First-principles data

* Au2Ag3, (0001) film, about 12 Å thick ({111} on the underlying cubic axes), with Cu for the outermost Ag: HSE density of states within about 0.2 eV of the Fermi level 0.254 states/eV per atom
* Ca6Pd2Ge (P31m), Ag substituting for Pd, 1 in 6: r²SCAN lattice constant a 7.870 Å, lattice constant c 4.680 Å, mean distance from the doped site to its 9 nearest neighbours 3.270 Å, change in volume per atom 1.198 %
* indium gallium aluminum oxide (InGaAl2O6) (No. 15): r²SCAN hole mass (harmonic mean over directions) 1.205 m_e
* ordered ZnS0.6Se0.4 (No. 5): optPBE-vdW calculated band gap 1.55 eV